Simulation summary

r2SCAN meta-GGA run on InGaZnO4 in the amorphous state, In atom (bonded to 6 O at 2.12 to 2.34 Å), quenched sample no. 8, free of defects (remark: such values missed their lab check, which had only other elements; a learned potential made the glass) finished: ¹¹⁵In quadrupole coupling C_Q (eQV_zz/h) = 140 MHz, EFG asymmetry parameter η = 0.26